Relaxed structures from a DFT study of Nb on Si's site at the C core of the 90° Shockley partial in SiC (F-43m)

They can include metastable forms and reference structures, such as a clean host or a free molecule. Learned potentials proposed many of the starting structures, and made any amorphous part.

The defect in the dipole's cell (C288NbSi287, net moment 1 μB), relaxed in r2SCAN:
576
Lattice="15.0888 -15.1411 0.0158 16.9147 15.1411 -0.0209 0 0 12.3218" pbc="T T T"
C 15.711 -12.926 0.02
Si 17.46 -12.288 0.018
C 12.063 -10.403 0.016
C 17.394 -10.402 0.01
Si 13.844 -9.772 0.013
C 8.448 -7.868 0.017
C 13.826 -7.877 0.008
Si 15.61 -7.253 0.006
C 15.643 -5.363 0.003
Si 22.665 -4.838 0.005
Si 6.6 -4.692 0.013
C 27.808 -2.877 0.034
C 6.524 -2.802 0.009
Si 2.871 -2.196 0.018
Si 14.035 -2.194 0
C 2.615 -0.309 0.041
C 14.299 -0.311 0.001
C 29.322 -0.322 0.005
Si 0.811 0.322 0.018
Si 27.494 0.286 0.021
Si 6.052 0.359 0.021
C 27.275 2.191 0.013
Si 23.568 2.773 0.013
Si 29.055 2.84 0.002
Si 12.828 2.902 -0.004
C 18.159 4.732 -0.004
C 23.561 4.696 0.008
C 12.869 4.768 0.001
Si 19.957 5.349 -0.001
Si 14.631 5.382 -0.001
Si 25.364 5.351 0.002
C 9.338 7.239 -0.009
C 19.97 7.25 0
C 14.634 7.261 0.004
Si 11.098 7.861 0.015
Si 16.399 7.891 0
Si 21.757 7.889 0.004
C 11.065 9.732 0.038
C 16.359 9.779 0.001
C 21.731 9.79 -0.002
Si 12.808 10.382 0.015
Si 18.124 10.41 -0.002
C 18.026 12.299 -0.005
Si 14.446 12.926 0.003
Si 24.397 -2.385 0.068
C 24.409 -0.556 0.116
Si 10.917 0.502 0.136
Si 8.817 0.505 1.166
C 9.41 -2.729 1.449
C 20.032 -10.373 1.531
C 11.142 -7.864 1.55
C 16.49 -7.887 1.546
C 21.774 -7.89 1.533
Si 18.258 -7.259 1.542
Si 23.545 -7.298 1.545
Si 12.939 -7.24 1.55
C 18.283 -5.38 1.54
C 7.55 -5.292 1.549
C 12.97 -5.343 1.547
Si 20.055 -4.774 1.539
Si 9.368 -4.655 1.51
Si 14.774 -4.724 1.544
C 20.134 -2.896 1.533
C 14.881 -2.833 1.544
Si 21.91 -2.318 1.544
Si 16.699 -2.203 1.534
Si 11.339 -2.147 1.525
C 22.228 -0.473 1.498
C 16.949 -0.318 1.52
Si 18.787 0.303 1.491
Si 30.179 0.32 1.54
C 3.263 2.226 1.54
C 13.652 2.223 1.536
C 18.979 2.195 1.519
C 8.452 2.318 1.466
Si 20.82 2.789 1.519
Si 4.985 2.9 1.52
Si 10.204 2.947 1.522
Si 15.431 2.852 1.534
C 15.498 4.74 1.537
C 20.859 4.7 1.533
C 26.279 4.719 1.545
C 10.222 4.796 1.534
Si 6.699 5.395 1.506
Si 11.99 5.386 1.539
Si 17.278 5.369 1.535
C 11.986 7.251 1.549
C 17.291 7.261 1.539
C 22.672 7.254 1.545
Si 13.744 7.883 1.543
Si 19.072 7.89 1.538
C 13.705 9.762 1.548
C 19.039 9.787 1.539
Si 15.456 10.403 1.541
Si 20.819 10.431 1.538
C 15.361 12.29 1.536
Si 17.104 12.933 1.534
C 16.89 14.825 1.532
C 13.058 -12.925 1.562
Si 14.821 -12.292 1.561
C 14.743 -10.402 1.554
Si 11.158 -9.771 1.558
Si 16.51 -9.772 1.55
Si 7.548 -7.223 1.56
C 23.531 -5.45 1.55
Si 25.269 -4.802 1.606
C 3.823 -2.813 1.561
Si 26.931 -2.25 1.589
Si 5.609 -2.144 1.572
C 26.705 -0.394 1.579
C 5.337 -0.258 1.618
C 11.759 -0.297 1.587
Si 3.482 0.342 1.571
Si 13.504 0.331 1.554
C 24.489 2.24 1.592
Si 26.353 2.812 1.558
Si 22.664 5.33 1.554
C 25.209 -2.915 1.666
Nb 24.493 0.206 1.891
C 9.094 -0.276 2.894
Si 8.601 -2.101 3.023
C 19.577 -0.341 3.044
Si 21.416 0.235 3
Si 7.582 2.944 3.015
C 7.583 4.798 3.041
C 15.719 -12.925 3.101
Si 17.469 -12.288 3.099
C 12.068 -10.401 3.098
C 17.398 -10.405 3.09
Si 13.848 -9.771 3.094
Si 19.152 -9.766 3.082
C 8.447 -7.872 3.099
C 13.829 -7.878 3.089
C 19.129 -7.896 3.081
Si 15.611 -7.253 3.086
Si 20.892 -7.286 3.077
Si 10.242 -7.219 3.087
C 15.644 -5.364 3.083
C 20.893 -5.433 3.081
C 10.258 -5.294 3.073
Si 22.658 -4.867 3.091
Si 12.082 -4.698 3.087
Si 17.429 -4.737 3.08
Si 6.652 -4.634 3.096
C 22.648 -3.05 3.095
C 27.838 -2.888 3.107
C 12.165 -2.801 3.095
C 17.532 -2.85 3.075
C 6.645 -2.668 3.095
Si 2.865 -2.198 3.096
Si 14.025 -2.187 3.086
Si 19.325 -2.23 3.068
C 2.626 -0.307 3.096
C 14.3 -0.305 3.106
C 29.359 -0.321 3.083
Si 0.827 0.323 3.086
Si 10.867 0.348 3.089
Si 16.11 0.325 3.076
Si 27.539 0.297 3.075
C 21.697 2.141 3.076
C 11.019 2.238 3.057
C 16.292 2.214 3.07
C 27.285 2.198 3.096
C 5.825 2.348 3.071
Si 18.097 2.839 3.061
Si 29.063 2.845 3.084
Si 12.793 2.858 3.071
C 12.848 4.739 3.077
C 18.165 4.735 3.07
C 23.562 4.685 3.115
Si 25.367 5.346 3.09
Si 9.345 5.398 3.07
Si 14.62 5.368 3.076
Si 19.963 5.354 3.072
C 9.339 7.251 3.076
C 14.627 7.251 3.081
C 19.98 7.262 3.076
Si 11.102 7.86 3.089
Si 16.395 7.886 3.079
Si 21.773 7.906 3.081
C 11.079 9.722 3.107
C 16.356 9.774 3.079
C 21.762 9.83 3.077
Si 12.82 10.375 3.092
Si 18.121 10.408 3.077
C 18.022 12.297 3.074
Si 14.467 12.925 3.078
Si 6.015 0.498 3.22
Si 23.556 2.759 3.164
Si 24.314 -2.369 3.292
C 23.785 -0.585 3.889
Si 8.109 0.509 4.253
C 22.274 -0.533 4.447
C 8.442 2.318 4.55
C 13.057 -12.928 4.648
Si 14.822 -12.294 4.644
C 14.743 -10.404 4.636
C 20.032 -10.368 4.631
Si 11.158 -9.77 4.637
Si 16.51 -9.773 4.631
C 11.143 -7.865 4.627
C 16.489 -7.888 4.627
C 21.778 -7.888 4.618
Si 18.258 -7.26 4.621
Si 23.547 -7.293 4.634
Si 7.545 -7.225 4.638
Si 12.938 -7.242 4.627
C 18.28 -5.383 4.621
C 23.544 -5.441 4.64
C 7.549 -5.296 4.635
C 12.971 -5.348 4.622
Si 20.051 -4.78 4.618
Si 9.364 -4.658 4.625
Si 14.774 -4.727 4.622
C 20.115 -2.91 4.618
C 3.805 -2.832 4.63
C 14.882 -2.839 4.62
C 9.402 -2.731 4.621
Si 21.879 -2.354 4.616
Si 26.963 -2.268 4.643
Si 11.296 -2.15 4.65
Si 16.694 -2.204 4.613
Si 5.574 -2.145 4.633
C 26.757 -0.371 4.596
C 16.94 -0.319 4.609
Si 13.44 0.342 4.642
Si 18.747 0.31 4.581
Si 30.199 0.318 4.621
C 3.257 2.227 4.63
C 13.64 2.224 4.615
C 18.959 2.202 4.602
Si 15.428 2.849 4.609
Si 20.788 2.81 4.599
Si 26.36 2.82 4.649
Si 4.982 2.906 4.624
Si 10.198 2.9 4.596
C 15.495 4.738 4.615
C 20.847 4.715 4.614
C 26.287 4.722 4.628
C 10.218 4.766 4.604
Si 22.652 5.342 4.637
Si 6.701 5.394 4.592
Si 11.985 5.374 4.618
Si 17.278 5.365 4.612
C 11.984 7.243 4.626
C 17.289 7.257 4.617
C 22.667 7.26 4.625
Si 13.745 7.873 4.622
Si 19.07 7.885 4.617
C 13.71 9.749 4.626
C 19.035 9.78 4.616
Si 15.459 10.399 4.622
Si 20.813 10.422 4.616
C 15.369 12.287 4.619
Si 17.112 12.932 4.617
C 16.916 14.826 4.615
Si 25.301 -4.834 4.677
C 25.287 -2.989 4.729
C 5.164 -0.284 4.688
C 11.578 -0.267 4.692
Si 3.42 0.333 4.656
C 24.578 2.136 4.719
Si 24.998 0.245 4.996
C 7.826 -0.285 5.963
Si 21.468 0.245 6.029
Si 19.319 -2.227 6.144
Si 8.319 -2.137 6.095
C 19.605 -0.343 6.091
Si 16.095 0.323 6.143
Si 27.573 0.266 6.132
C 21.688 2.15 6.119
C 5.877 2.253 6.148
Si 18.086 2.84 6.143
Si 7.591 2.93 6.103
C 7.581 4.784 6.126
Si 9.347 5.381 6.144
C 15.717 -12.925 6.186
Si 17.465 -12.286 6.182
C 12.059 -10.409 6.179
C 17.399 -10.399 6.172
Si 13.841 -9.775 6.176
Si 19.151 -9.747 6.164
C 8.443 -7.876 6.179
C 13.824 -7.88 6.17
C 19.137 -7.874 6.162
Si 15.608 -7.254 6.167
Si 20.906 -7.262 6.158
Si 10.242 -7.235 6.167
C 15.64 -5.364 6.165
C 20.924 -5.39 6.16
C 10.271 -5.324 6.152
Si 22.698 -4.799 6.176
Si 6.599 -4.692 6.174
Si 12.089 -4.712 6.162
Si 17.426 -4.737 6.16
C 22.751 -2.917 6.173
C 27.844 -2.913 6.181
C 6.523 -2.802 6.171
C 12.193 -2.821 6.16
C 17.525 -2.848 6.156
Si 2.874 -2.196 6.182
Si 14.031 -2.195 6.159
C 2.623 -0.309 6.208
C 14.295 -0.312 6.159
C 29.369 -0.334 6.159
Si 0.824 0.323 6.19
Si 6.052 0.359 6.183
C 16.283 2.213 6.151
C 27.276 2.163 6.184
C 11.076 2.345 6.151
Si 23.541 2.758 6.2
Si 29.053 2.836 6.172
Si 12.828 2.9 6.155
C 18.157 4.733 6.154
C 23.551 4.685 6.175
C 12.869 4.767 6.159
Si 25.354 5.338 6.166
Si 14.631 5.381 6.159
Si 19.954 5.352 6.155
C 9.342 7.233 6.153
C 14.634 7.26 6.164
C 19.968 7.252 6.159
Si 11.104 7.846 6.173
Si 16.4 7.889 6.16
Si 21.755 7.89 6.163
C 11.082 9.706 6.199
C 16.36 9.776 6.163
C 21.729 9.791 6.158
Si 12.824 10.357 6.168
Si 18.125 10.408 6.16
C 18.029 12.297 6.16
Si 14.47 12.91 6.161
Si 24.52 -2.328 6.308
Si 10.918 0.501 6.296
C 25.071 -0.508 6.778
Si 8.817 0.503 7.327
C 26.583 -0.492 7.523
C 9.409 -2.73 7.611
C 22.131 -0.39 7.606
Si 18.749 0.308 7.65
C 8.453 2.316 7.627
C 13.057 -12.932 7.726
Si 14.819 -12.294 7.724
C 14.741 -10.405 7.715
C 20.033 -10.372 7.692
Si 11.133 -9.799 7.718
Si 16.509 -9.772 7.711
C 11.13 -7.883 7.711
C 16.49 -7.886 7.706
C 21.775 -7.891 7.694
Si 12.93 -7.251 7.71
Si 18.26 -7.255 7.702
Si 23.546 -7.305 7.704
Si 7.544 -7.225 7.72
C 23.54 -5.46 7.709
C 12.963 -5.35 7.708
C 18.286 -5.374 7.699
C 7.549 -5.293 7.71
Si 20.06 -4.761 7.697
Si 9.367 -4.657 7.671
Si 14.768 -4.729 7.705
C 20.135 -2.878 7.687
C 3.823 -2.814 7.724
C 14.872 -2.836 7.705
Si 21.908 -2.283 7.69
Si 26.958 -2.331 7.727
Si 16.687 -2.205 7.694
Si 5.609 -2.144 7.735
Si 11.338 -2.149 7.687
C 11.76 -0.298 7.748
C 16.929 -0.319 7.682
Si 3.484 0.342 7.738
Si 13.504 0.331 7.716
Si 30.173 0.314 7.705
C 3.265 2.226 7.703
C 13.652 2.223 7.698
C 18.962 2.197 7.679
Si 26.268 2.73 7.716
Si 20.795 2.801 7.678
Si 4.986 2.9 7.682
Si 10.204 2.944 7.683
Si 15.431 2.851 7.696
C 15.498 4.74 7.699
C 20.849 4.708 7.694
C 26.245 4.67 7.702
C 10.223 4.791 7.695
Si 22.654 5.335 7.714
Si 6.699 5.395 7.667
Si 11.992 5.379 7.701
Si 17.278 5.367 7.697
C 11.989 7.24 7.711
C 17.29 7.26 7.702
C 22.667 7.257 7.704
Si 13.746 7.876 7.707
Si 19.071 7.889 7.7
C 13.708 9.754 7.715
C 19.039 9.786 7.702
Si 15.458 10.398 7.706
Si 20.819 10.431 7.699
C 15.364 12.284 7.704
Si 17.105 12.931 7.7
C 16.886 14.822 7.701
Si 25.288 -4.85 7.771
C 25.261 -3.011 7.847
C 5.338 -0.258 7.781
C 24.375 2.109 7.783
Si 23.874 0.232 7.957
C 9.095 -0.276 9.055
Si 19.151 -9.766 9.242
C 13.823 -7.886 9.249
C 19.129 -7.895 9.241
Si 15.607 -7.257 9.246
Si 20.892 -7.284 9.236
Si 10.237 -7.225 9.247
C 15.641 -5.367 9.242
C 20.895 -5.428 9.236
C 10.256 -5.298 9.233
Si 22.661 -4.863 9.237
Si 12.08 -4.7 9.248
Si 17.425 -4.738 9.238
C 22.663 -3.04 9.22
C 17.525 -2.851 9.232
Si 14.023 -2.189 9.249
Si 19.313 -2.229 9.224
Si 8.602 -2.102 9.184
C 19.538 -0.34 9.204
C 29.266 -0.332 9.207
Si 16.108 0.324 9.245
Si 21.33 0.258 9.152
Si 27.394 0.267 9.173
C 11.019 2.237 9.219
C 16.291 2.212 9.235
C 21.661 2.151 9.238
C 27.245 2.168 9.235
C 5.826 2.347 9.233
Si 18.094 2.838 9.23
Si 29.036 2.823 9.234
Si 7.582 2.942 9.176
Si 12.794 2.856 9.234
C 12.849 4.737 9.241
C 18.163 4.733 9.235
C 7.582 4.794 9.201
Si 25.353 5.337 9.245
Si 9.345 5.392 9.23
Si 14.62 5.367 9.241
Si 19.961 5.353 9.238
C 9.339 7.242 9.236
C 14.626 7.251 9.247
C 19.979 7.261 9.24
Si 16.394 7.885 9.243
Si 21.771 7.908 9.242
C 16.354 9.773 9.246
C 21.761 9.831 9.238
Si 18.12 10.407 9.242
C 18.02 12.296 9.239
Si 14.452 12.919 9.238
C 15.718 -12.927 9.262
Si 17.468 -12.289 9.261
C 12.052 -10.418 9.256
C 17.396 -10.405 9.251
Si 13.837 -9.78 9.253
C 8.443 -7.877 9.257
Si 6.651 -4.634 9.256
C 27.83 -2.894 9.282
C 12.163 -2.803 9.257
C 6.645 -2.668 9.257
Si 2.863 -2.199 9.259
C 2.621 -0.308 9.26
C 14.299 -0.306 9.271
Si 0.818 0.323 9.252
Si 10.868 0.348 9.251
Si 23.526 2.774 9.304
C 23.545 4.693 9.271
Si 11.106 7.842 9.255
C 11.085 9.692 9.278
Si 12.816 10.364 9.261
Si 24.342 -2.36 9.367
Si 6.017 0.497 9.382
C 23.818 -0.525 9.714
Si 8.11 0.508 10.414
C 22.308 -0.531 10.51
Si 21.886 -2.358 10.739
C 8.442 2.318 10.711
C 13.041 -12.933 10.797
Si 14.812 -12.3 10.799
C 14.737 -10.409 10.794
C 20.03 -10.371 10.791
Si 11.155 -9.772 10.795
Si 16.505 -9.776 10.791
C 11.142 -7.866 10.786
C 16.486 -7.89 10.786
C 21.774 -7.893 10.776
Si 18.255 -7.262 10.781
Si 23.543 -7.299 10.788
Si 7.545 -7.224 10.797
Si 12.938 -7.244 10.788
C 23.532 -5.45 10.79
C 18.278 -5.383 10.778
C 7.549 -5.296 10.795
C 12.971 -5.348 10.783
Si 20.049 -4.781 10.773
Si 25.285 -4.838 10.822
Si 9.365 -4.658 10.785
Si 14.774 -4.728 10.783
C 20.117 -2.905 10.762
C 3.805 -2.832 10.791
C 14.884 -2.839 10.782
C 9.403 -2.731 10.782
Si 26.922 -2.26 10.812
Si 11.296 -2.15 10.812
Si 16.698 -2.205 10.778
Si 5.574 -2.145 10.794
C 26.686 -0.361 10.775
C 5.164 -0.284 10.848
C 16.948 -0.32 10.779
Si 3.419 0.333 10.816
Si 13.441 0.342 10.807
Si 18.758 0.308 10.763
Si 30.133 0.314 10.769
C 3.256 2.226 10.79
C 13.641 2.224 10.779
C 18.961 2.2 10.773
C 24.556 2.164 10.833
Si 15.429 2.848 10.775
Si 20.791 2.804 10.775
Si 26.345 2.822 10.794
Si 4.981 2.904 10.784
Si 10.198 2.9 10.757
C 15.496 4.737 10.779
C 20.849 4.712 10.782
C 26.284 4.723 10.783
C 10.218 4.765 10.767
Si 22.651 5.349 10.796
Si 6.699 5.391 10.751
Si 11.985 5.373 10.784
Si 17.278 5.365 10.777
C 11.984 7.241 10.796
C 17.29 7.256 10.781
C 22.666 7.265 10.786
Si 13.742 7.877 10.79
Si 19.071 7.885 10.781
C 13.703 9.757 10.799
C 19.035 9.779 10.779
Si 15.453 10.403 10.786
Si 20.813 10.422 10.778
C 15.355 12.294 10.784
Si 17.1 12.934 10.778
C 16.876 14.826 10.767
C 25.246 -2.99 10.854
C 11.579 -0.267 10.854
Si 24.894 0.285 10.911
C 7.827 -0.284 12.125
Si 21.59 0.218 12.215
Si 19.146 -9.752 12.324
C 19.128 -7.884 12.322
Si 20.895 -7.277 12.317
Si 10.247 -7.228 12.327
C 20.9 -5.415 12.318
C 10.273 -5.32 12.313
Si 12.092 -4.709 12.323
Si 17.429 -4.737 12.321
C 22.674 -2.989 12.315
C 12.196 -2.819 12.321
C 17.537 -2.848 12.316
Si 19.339 -2.229 12.306
Si 8.319 -2.136 12.256
C 19.664 -0.348 12.259
Si 16.102 0.323 12.31
C 21.729 2.135 12.29
C 16.286 2.213 12.315
C 5.877 2.253 12.309
C 11.075 2.347 12.313
Si 18.091 2.839 12.311
Si 7.591 2.931 12.263
C 7.581 4.785 12.287
Si 9.346 5.385 12.305
